## BeSO4 (I-4), neutral O monovacancy (V_O), 30-atom supercell, elemental reference states
PBEsol results
remark: doubtful: it includes the strain energy of another functional's geometry
formation enthalpy: 3.04 eV